Calculated properties

| crystal | case | method | remark | mean cation CN of N | mean N–ligand bond length [Å] | mean Bader charge qB of nitrogen [e] | shortest distance from O vacancy to N [Å] | d_min(N–N) [Å] | mean change in the vectors of bonds distant from the dopant sites [Å] |
|---|---|---|---|---|---|---|---|---|---|
| a free-standing (111) film of 6 cation layers cut from polar orthorhombic (Pca21) HfO2 | polar axis c, with 1 × (OH⁻ added on the positive face and H⁺ added on the negative face), doped with 2 N for O and 1 O vacancy per 45 Å² cell, dopants in the middle layers | r2SCAN+rVV10 | not checked against measurements; the doped film is only metastable | 4 | 2.135 | -1.71 | 4.13 | 4.34 | 0.05 |